{"compound": "abstraction TiCl4(g) + H(g) → TiCl3(g) + HCl(g)", "method": "transition-state theory with Eckart tunneling on ωB97M-V//ωB97X-D3(BJ)", "remark": "not checked against measurements", "log10 of the bimolecular rate constant in cm³/(molecule·s) at 100 °C (high-pressure limit)": -13.9, "log10 of the bimolecular rate constant in cm³/(molecule·s) at 200 °C (high-pressure limit)": -13.1, "log10 of the bimolecular rate constant in cm³/(molecule·s) at 300 °C (high-pressure limit)": -12.5, "log10 of the bimolecular rate constant in cm³/(molecule·s) at 400 °C (high-pressure limit)": -12.0}
{"compound": "MoHCp(CO)3 adsorbed on Mo(110)", "method": "optB88-vdW//rev-vdW-DF2", "remark": "the same calculation in rev-vdW-DF2 missed its lab check; some starts fell apart, so it may be short-lived", "adsorption energy, with more negative values meaning stronger binding [eV]": -5.23, "formation energy w.r.t. Mo(s) + CH4(g) + H2O(g) + H2(g) [eV]": 5.82}
{"compound": "amorphous In-Ga-Zn-O (In:Ga:Zn = 5:1:3)", "system": "In atom (bonded to 5 O and 1 H; to 6 O without the defect; 2.30 Å from the defect) at an O vacancy holding one H (charge +1; as H on metal; the missing O was bonded to 2 In, 1 Ga and 1 Zn; nearest metals Ga at 2.0 Å, In at 2.3 Å, In at 2.5 Å, Zn at 2.5 Å and In at 3.4 Å)", "method": "r²SCAN", "remark": "not checked against measurements; a learned potential made the glass; without the cell's charged background, about 0.2 eV higher per unit of positive charge; with the core hole its sign may differ", "initial-state In 1s core-level binding energy shift relative to the In average in the defect-free film [eV]": 0.14, "defect-induced initial-state shift in the In 1s binding energy of the same atom [eV]": 0.23}
{"compound": "CoCl2(10-14)", "system": "reaction Co* + 2 Cl* + THF(g) → Co vacancy + CoCl2(THF)(g) at a top Co atom (originally bonded to 5 Cl), 1.49 nm² cell", "method": "rev-vdW-DF2//r2SCAN+rVV10", "remark": "not checked against measurements", "energy of the overall reaction per atom removed [eV]": 1.23}
{"compound": "bare CoSi2(111), ending in a Si-Co-Si trilayer", "system": "surface Si atom (bonded to 3 Co and 3 Si, and to F of the adsorbate; level with the adsorbate-free surface's top heavy atom) beside reacted SiF4 (split into F3Si (on Co) and F (on Si)), coverage 0.91 per nm²", "method": "r2SCAN on r2SCAN+rVV10 geometries", "remark": "other products may be lower", "initial-state Bader charge of Si (no core hole) [e]": 1.22, "Q_Bader of Si (final state, incl. core-hole charge) [e]": 0.43}
{"compound": "β-Si3N4", "system": "B_i", "method": "DD-RSH-CAM", "remark": "a lower state may be missing; the guest may have taken a host atom's site; this method missed its lab check", "(+/2+) double donor level above the valence band [eV]": 2.63, "(+/2+) double donor level below the conduction band [eV]": 4.25, "(3-/0) transition level above the valence band [eV]": 4.77, "(3-/0) transition level below the conduction band [eV]": 2.11}
{"compound": "single Cr_ad on Si(111) with all top-layer Si atoms singly H-terminated", "method": "GGA-PBEsol", "remark": "the same calculation in r2SCAN+rVV10 missed its lab check on metal adatoms", "atomic adsorption energy with respect to the isolated atom (negative means binding) [eV]": -1.701}
{"compound": "oxygen vacancy in TaN(001)/a-Al2O3/TaN(001) stack (+4.8 O/nm²)", "system": "interface #1, 9.5 Å from the electrode's outermost atomic layer, in amorphous Al2O3, CN = 2 (Al), 8.0×10¹³/cm²", "method": "LAK", "remark": "one site in one model", "equilibrium defect charge state at the electrode's Fermi level [e]": 0.00}
{"compound": "interfacial Cu in the Ir(111)/N-TiN(111) coincidence interface (N-terminated TiN)", "system": "Γ = 1/1.02 atoms/nm², 16:13 interface supercell, twisted by 13.9°, TiN lattice strained 0.8% and 0.8%", "method": "r²SCAN", "remark": "not checked against measurements; an idealized interface, with no sites tried inside the TiN", "free-surface segregation energy, solute on the TiN fracture surface, referenced to a substitutional site in bulk iridium (negative if bound) [eV]": -0.37}
{"compound": "amorphous indium gallium oxide with an atomic In:Ga ratio of 1:5", "system": "Ga atom (bonded to 6 O; 2.97 Å from the defect) at interstitial H (charge -1; as a hydroxyl; nearest metals Ga at 2.5 Å, In at 2.6 Å, Ga at 2.7 Å, Ga at 3.0 Å and Ga at 3.1 Å)", "method": "HSE06 on r2SCAN geometries", "remark": "such values missed their lab check; a learned potential made the glass; metals trap two of the electrons, and in HSE06 such forms are almost never as stable as charge +1", "nuclear quadrupole coupling constant C_Q of ⁷¹Ga [MHz]": -9.4}
{"compound": "AlH(CH3)(ads) on RuAl(100) with Al termination", "method": "rev-vdW-DF2", "d_min(Al–Ru), adsorbate Al to surface Ru [Å]": 2.49, "shortest bond from adsorbate Al to surface Al [Å]": 2.56, "d_min(H–Al), adsorbate H to surface Al [Å]": 1.77, "aluminum–carbon bond length in the adsorbate [Å]": 1.97, "carbon–hydrogen bond length in the adsorbate [Å]": 1.10, "aluminum–hydrogen bond length in the adsorbate [Å]": 1.77}
{"compound": "amorphous HfO2 network", "system": "reaction Hf-O + HBr → Hf-Br + H-O of one molecule with one Hf-O bond, one typical site: 2.26 Å bond, attacked Hf with 7 O neighbors, leaving O with 4 Hf neighbors, angles to the bond 103°, 114° and 137°", "method": "PBE0-D3(BJ) on r2SCAN+rVV10 geometries", "remark": "a learned potential made the glass; the molecule falls apart with no barrier", "calculated band gap Eg of the simulation cell (Γ point, product) [eV]": 5.67}